crystal, system, functional, remark, result
a-InGaO (In:Ga = 1:5), "O atom (bonded to 1 In and 2 Ga; 3.10 Å from the defect) at interstitial H (charge -1; as a hydroxyl; nearest metals Ga at 2.2 Å, Ga at 2.4 Å, In at 2.7 Å, In at 3.0 Å and Ga at 3.2 Å)", LAK on r²SCAN geometries, "such values missed their lab check; a learned potential made the glass; metals trap two of the electrons, and in HSE06 such forms are almost never as stable as charge +1; includes a lasting rearrangement of the glass", C_Q(¹⁷O) 5.52 MHz
a-InGaO (In:Ga = 3:1), "O atom (neighbours Ga at 1.85 Å (which has 4 O), In at 2.14 Å (5 O), In at 2.18 Å (5 O); 2.61 Å from the defect) at an O vacancy (charge 0; the missing O was bonded to 3 In and 1 Ga; nearest metals In at 1.5 Å, In at 2.4 Å, Ga at 2.5 Å, In at 2.6 Å and In at 2.8 Å)", HSE06 on r²SCAN geometries, such values missed their lab check; a learned potential made the glass; it may ionize in a larger cell; includes a lasting rearrangement of the glass, C_Q(¹⁷O) 5.17 MHz; asymmetry parameter of the nuclear quadrupole interaction 0.36